Computed values

| compound | symmetry | method | remark | result |
|---|---|---|---|---|
| orthorhombic Mn4RuGe | Cmmm, orthorhombic | GGA-PBEsol | doubtful | density 9.131 g/cm³; mean distance to the nearest neighbour 2.481 Å; lattice constant a 3.597 Å; lattice constant b 11.21 Å; lattice constant c 3.549 Å; mean distance from the Ru site to its 12 nearest neighbours 2.605 Å |
| orthorhombic Fe3Cd2B2 | Cmmm, orthorhombic | GGA-PBEsol | - | density 8.470 g/cm³; mean distance to the nearest neighbour 2.238 Å; lattice constant a 2.849 Å; lattice constant b 20.26 Å; lattice constant c 2.812 Å; mean distance from the Cd site to its 14 nearest neighbours 2.885 Å |